First-principles data

crystal	system	theory	shortest interfacial B-Rh bond, adsorbate B to substrate Rh [angstrom]	shortest interfacial C-Rh bond, adsorbate C to substrate Rh [angstrom]	shortest interfacial H-Rh bond, adsorbate H to substrate Rh [angstrom]	largest change in C-H bond length on adsorption [angstrom]	largest change in B-C bond length on adsorption [angstrom]
BMe3 adsorbed on bare Rh(111)	intact molecule, surface coverage 1.01 nm^-2	r2SCAN+rVV10	2.52	2.34	1.84	0.073	0.042